Crystal  Symmetry  Case  Functional  Remark  Result
Na4H2O2BrCl  Pm  uniaxially strained by -1% along [010]  DFT-r2SCAN  -  atomic volume 15.8 Å^3/atom
ScAg5Si  P4/mmm  constrained to the ScPt5Si lattice  DFT-r2SCAN  -  intrinsic resistivity at 300 K 12.0 μΩ-cm
L12 Ni3Fe  Pm-3m  uniaxial ε_[110] = -3%, ε_⊥ = 0  DFT-HSE06  without LO-TO splitting  highest optical phonon frequency at Γ 329 cm^-1
Rh3Pd3Zn3InGa2  Cmm2  -  DFT-HSE06  -  average DOS within approximately ±0.4 eV of the Fermi level 0.257 states/eV per atom; mixing energy relative to RhPdZnGa and RhPdZnIn in the P4mm structure 16.97 meV/atom
ordered Sc0.4Ga0.6N  Imm2  -  DFT-r2SCAN  -  lowest zone-centre optic mode frequency (negative when imaginary) 119.2 cm^-1; ⟨ε_∞⟩ 5.918; directionally averaged long-wavelength refractive index 2.433
AgPbSeI  R3m  -  DFT-r2SCAN  -  E_f -0.52 eV per atom
Mg3BN3  P4/mmm  relaxed from Pmmm  RPA@r2SCAN  -  total energy with respect to the P4/mmm structure 0.01 meV/atom
GaB2NAs2  P3m1  -  PET-MAD-S 1.6 (machine-learned potential)  -  E_f -0.26 eV per atom
ordered Cd0.8Hg0.2S0.8Te0.2  Imm2  (001) biaxial strain, ε = +1%  Stillinger-Weber (force field)  -  atomic volume 26.8 Å^3/atom
Ni3Ge  P6_3/mmc  uniaxial ε_[1-100] = +2.4%, ε_⊥ = 0  PET-OMat-S (machine-learned potential)  without LO-TO splitting  highest optical phonon frequency at Γ 282 cm^-1
CuAsS  P-3m1  -  DFT-PBEsol  -  lowest zone-centre optic mode frequency (negative when imaginary) 52.08 cm^-1
FeGa2Si  P63/mmc  -2.4% biaxial strain in the (0001) plane  DFT-PBEsol  -  lowest zone-centre optic mode frequency (negative when imaginary) 106.8 cm^-1